A surface Ir atom (bonded to 9 Ir, and to Cl of the adsorbate; 1.3 Å below the adsorbate-free surface's top heavy atom; one of 3 alike) beside reacted MoOCl4 (split into Cl3MoO (on Ir and O) and Cl (on Ir)) on Ir(111) with a quarter monolayer of O adsorbed at fcc hollows in a (2×2) pattern (coverage 0.98 per nm²) was studied in RPBE ΔSCF on r²SCAN+rVV10 geometries (remark: its lab check passed, but had no case like this; other products may be lower), where its core-level Ir 4f7/2 binding energy (from the Fermi level, calibrated to one measured line) equals 60.55 eV and its core-level Ir 4f7/2 binding-energy shift (relative to the substrate's own line) equals -0.26 eV.